Computed values

cassiterite (SnO2), substitutional gallium on the tin site, charge +1, spin 1, about C2v symmetry, nucleus: Sn with 6 O at 2.01 to 2.19 Å, 2.19 Å from the atom with the most spin, mean of 2 alike / DD-PBE0 on HSE06 geometries (remark: the isotropic part lacks core polarization) / isotropic ¹¹⁹Sn hyperfine coupling a: 57.5 MHz / axial ¹¹⁹Sn hyperfine coupling b (A∥ = a + 2b): 2.41 MHz
Si, tin-vacancy complex, charge 0, spin 1, about D3d symmetry, nucleus: Sn with 6 Si at 2.86 Å, part of the defect, 2.86 Å from the atom with the most spin / PBEsol on HSE06 geometries (remark: the ground state is unsure; the isotropic part lacks core polarization) / isotropic ¹¹⁹Sn hyperfine coupling a: 176 MHz / axial ¹¹⁹Sn hyperfine coupling b (A∥ = a + 2b): -2.87 MHz